First-principles data

WC predicts that ordered Sc2Zr0.5Ti0.5In3 (space group I4/mmm) has an average DOS within approximately ±0.4 eV of the Fermi level of 0.901 states/eV per atom and a max. atomic spin moment ms of 0.017 Bohr magnetons.

DFT (LDA) predicts that MgAl2Se4 (space group I-4) has an E_form of -1.0 eV/atom.

rVV10 gives ordered SrGa0.5Al0.5 (space group R3m) an average DOS within approximately ±0.2 eV of the Fermi level of 0.572 states/eV per atom.

r2SCAN+D3(BJ)-ATM predicts that Ba2Ag2SeTeF2 (space group P4mm) has a mh* (harmonic average over directions) of 0.602 mₑ.

DFT-PBEsol predicts that ordered ZnS0.5Se0.25Te0.25 (space group Pm) (remark: without LO-TO splitting) has a highest Γ-point phonon frequency of 313 cm^-1.

DFT-r2SCAN predicts that TiAuCl6 (space group P-1) (remark: doubtful: it includes the strain energy of another functional's geometry) has an E_form of -1.2 eV/atom.

DFT-PBEsol gives PdNi2AgSn2 (space group Cmmm) a Debye temperature (elastic) of 289.1 K.

BEEF-vdW predicts that strontium molybdate (space group Cmcm) (remark: doubtful: it includes the strain energy of another functional's geometry) has an E_form of -2.6 eV/atom. Experimentally, SrMoO4 (I41/a) has a formation enthalpy of -1561.1 kJ/mol, or -2.6966 eV/atom (298 K).

DFT-HSE06 gives ordered LiSn0.5Ge0.5Br3 (space group R3) a calculated smallest direct gap of 3.281 eV.

DFT-PBEsol predicts that MgHfCu4Zn2 (space group P4/mmm) has a bulk modulus of 118 GPa.

r2SCAN+D3(BJ) predicts that Rh2ZnIn (space group P4/mmm) has a mean atomic volume of 15 Å^3/atom.

DFT-PBEsol gives SnHg2ZnS4 (space group I-42m) an E_form of -0.3 eV/atom.

Stillinger-Weber (force field) predicts that ordered HgS0.75Te0.25 (space group P3m1) has a Voigt–Reuss–Hill shear modulus of 19.12 GPa, an aggregate Young's modulus Y (VRH) of 51.82 GPa, an elastic modulus C11 of 83.54 GPa, an elastic modulus C12 of 47.70 GPa, an elastic modulus C13 of 45.10 GPa and an elastic modulus C33 of 94.23 GPa.

PET-OMat-S (machine-learned potential) gives K3RbS2 (space group P-4m2) (at 0.5 GPa) (remark: without LO-TO splitting) a highest Γ-point phonon frequency of 183 cm^-1.

RS-DDH predicts that Tl2HSBr (space group P21/m) (uniaxial strain ∥ [100]: +1%) has a calculated smallest direct gap of 2.776 eV.

DFT-HSE06 predicts that YIn2AlN4 (space group Pm) has a calculated band gap of 1.9 eV.

sX-LDA predicts that SnCdSe2 (space group P63mc) (using the SnZnSe2 cell parameters) (remark: doubtful: the gap is so narrow that the bands may be crossed or inverted) has a calculated band gap of 0.1 eV.

DFT-PBEsol predicts that AgCu3Pt2 (space group P3m1) has a mean atomic volume of 14 Å^3/atom.

DFT-r2SCAN gives Sr2CuPdCl8 (space group Fmmm) (remark: not the ground state; doubtful: two programs disagree under PBEsol) a max. atomic spin moment ms of 0.577 Bohr magnetons.

DFT (LDA) predicts that KRhSe2 (space group R-3m) has a mean atomic volume of 22 Å^3/atom.

SCAN+rVV10 gives Cs2AuI (space group Fm-3m) a CBM effective mass of 0.38 mₑ.

r2SCAN+SOC predicts that La4Mg3Ga (space group R-3m) has a mean atomic volume of 30 Å^3/atom.

r2SCAN+D3(BJ) gives BaSrH3Br (space group C2/m) an average electronic part of the relative permittivity of 3.983 and a directionally averaged long-wavelength refractive index of 1.996.

r2SCAN+SOC gives Cs2HgBr (space group Cmcm) a mean atomic volume of 50 Å^3/atom.